Relaxed structures from a DFT study of these cases:
- solid Fe(C13H19)2 (C13H19 has SMILES C=C(C)[CH-]C1=CCC2CC1C2(C)C); molecular crystal
- gaseous Fe(C13H19)2 (C13H19 has SMILES C=C(C)[CH-]C1=CCC2CC1C2(C)C)

They can include metastable forms, forms that only their symmetry keeps from distorting, and reference structures, such as a clean host or a free molecule. Many lattices were held, and may come from another functional.

The crystal (Fe(C13H19)2), relaxed in rev-vdW-DF2 with the lattice free:
{"group": "P2_1", "cell": {"a": 8.734, "b": 11.481, "c": 11.494, "beta": 111.37}, "sites": [["C", "2a", 0.0108, 0.9384, 0.6708], ["C", "2a", 0.0189, 0.7293, 0.3495], ["C", "2a", 0.106, 0.1565, 0.4959], ["C", "2a", 0.1221, 0.2233, 0.6045], ["C", "2a", 0.1917, 0.9611, 0.7025], ["C", "2a", 0.205, 0.0409, 0.3482], ["C", "2a", 0.2127, 0.0336, 0.1267], ["C", "2a", 0.2376, 0.1254, 0.4557], ["C", "2a", 0.2522, 0.6816, 0.065], ["C", "2a", 0.254, 0.6765, 0.8418], ["C", "2a", 0.2733, 0.9162, 0.6255], ["C", "2a", 0.2735, 0.2782, 0.6738], ["C", "2a", 0.274, 0.2266, 0.2306], ["C", "2a", 0.2794, 0.0318, 0.8078], ["C", "2a", 0.28, 0.0954, 0.2534], ["C", "2a", 0.2833, 0.4859, 0.9495], ["C", "2a", 0.2854, 0.6095, 0.1842], ["C", "2a", 0.3126, 0.6166, 0.9694], ["C", "2a", 0.3427, 0.9468, 0.3769], ["C", "2a", 0.3994, 0.7652, 0.0907], ["C", "2a", 0.4033, 0.1619, 0.514], ["C", "2a", 0.4426, 0.0757, 0.8381], ["C", "2a", 0.4455, 0.0404, 0.3422], ["C", "2a", 0.4535, 0.5499, 0.2287], ["C", "2a", 0.4726, 0.6141, 0.5397], ["C", "2a", 0.4893, 0.6619, 0.0555], ["Fe", "2a", 0.3011, 0.0983, 0.648], ["H", "2a", 0.0059, 0.3494, 0.2994], ["H", "2a", 0.0112, 0.6113, 0.5511], ["H", "2a", 0.0243, 0.2141, 0.7521], ["H", "2a", 0.0456, 0.4996, 0.2831], ["H", "2a", 0.0573, 0.4416, 0.431], ["H", "2a", 0.0728, 0.8173, 0.3656], ["H", "2a", 0.0757, 0.0119, 0.3102], ["H", "2a", 0.0912, 0.0694, 0.0695], ["H", "2a", 0.117, 0.6666, 0.3967], ["H", "2a", 0.1205, 0.6631, 0.7931], ["H", "2a", 0.1262, 0.7178, 0.0293], ["H", "2a", 0.1477, 0.2551, 0.1746], ["H", "2a", 0.153, 0.4686, 0.8924], ["H", "2a", 0.1909, 0.5407, 0.167], ["H", "2a", 0.1912, 0.8783, 0.5375], ["H", "2a", 0.1985, 0.939, 0.1341], ["H", "2a", 0.2087, 0.07, 0.86], ["H", "2a", 0.2718, 0.666, 0.2578], ["H", "2a", 0.2774, 0.7707, 0.8472], ["H", "2a", 0.2815, 0.3115, 0.7651], ["H", "2a", 0.2959, 0.0474, 0.0751], ["H", "2a", 0.3067, 0.8733, 0.3112], ["H", "2a", 0.3145, 0.4362, 0.0369], ["H", "2a", 0.3162, 0.6386, 0.7824], ["H", "2a", 0.3167, 0.278, 0.3173], ["H", "2a", 0.3378, 0.333, 0.6284], ["H", "2a", 0.3523, 0.2487, 0.1768], ["H", "2a", 0.358, 0.451, 0.8981], ["H", "2a", 0.3758, 0.8373, 0.0236], ["H", "2a", 0.3773, 0.5604, 0.4701], ["H", "2a", 0.3897, 0.8692, 0.6654], ["H", "2a", 0.3938, 0.914, 0.4731], ["H", "2a", 0.4068, 0.6888, 0.5606], ["H", "2a", 0.4219, 0.1821, 0.9896], ["H", "2a", 0.4338, 0.2495, 0.5506], ["H", "2a", 0.4498, 0.4636, 0.266], ["H", "2a", 0.454, 0.7988, 0.1862], ["H", "2a", 0.4655, 0.5131, 0.7004]]}

A free molecule (26 C, 1 Fe and 38 H atoms), relaxed in rev-vdW-DF2:
65
pbc="F F F"
H 3.745 3.618 3.179
H 4.058 1.932 3.647
H 3.058 2.971 4.686
H 0.819 3.744 3.999
H 1.489 4.393 2.485
H 0.094 3.294 2.435
H -3.869 -3.714 -2.909
H -4.587 -4.158 -1.344
H -4.814 -2.519 -1.994
H -2.391 -4.964 -0.563
H -0.932 -3.944 -0.605
H -1.656 -4.522 -2.12
H -0.064 3.406 -3.265
H -0.214 1.708 -3.746
H 1.388 2.377 -3.31
H 1.894 0.171 -3.862
H 3.11 -1.042 -3.393
H 3.13 0.555 -2.626
H 2.225 -0.593 1.751
H 3.548 0.199 2.665
H -2.872 0.091 -0.338
H -4.213 -0.715 -1.21
H -0.073 -0.485 2.826
H -0.644 1.095 3.362
H -1.595 -2.833 1.532
H -2.004 -1.128 1.714
H 1.615 0.608 4.352
H -3.942 -2.415 0.736
H 3.214 2.056 0.923
H -2.339 -1.376 -2.836
H -1.915 1.314 -2.049
H -1.758 1.997 -0.367
H 1.945 -1.852 -0.04
H 3.039 -0.442 -0.406
H -1.05 1.484 1.118
H 0.316 -2.053 0.486
H 2.093 2.422 -1.061
H -0.12 -0.891 -3.25
C 3.295 2.723 3.638
C 1.044 3.495 2.947
C -4.092 -3.341 -1.896
C -1.885 -4.149 -1.108
C 0.317 2.39 -3.064
C 2.463 -0.231 -3.013
C 2.532 0.322 2.268
C -3.214 -0.851 -0.777
C 0.123 0.6 2.738
C -1.815 -1.913 0.96
C 1.525 0.894 3.289
C -3.083 -2.104 0.116
C 2.356 1.658 1.49
C -2.235 -1.564 -1.755
C 2.021 2.326 2.888
C -2.8 -2.931 -1.185
C -1.237 1.563 -1.224
C 2.068 -0.918 -0.593
C -0.055 1.091 1.301
C -0.588 -1.59 0.105
C 1.107 2.128 -0.678
C 0.222 -1.096 -2.228
C 0.043 2.035 -1.622
C 1.577 -0.777 -1.92
C 1.081 1.652 0.67
C -0.799 -1.433 -1.286
Fe 0.303 0.235 -0.661
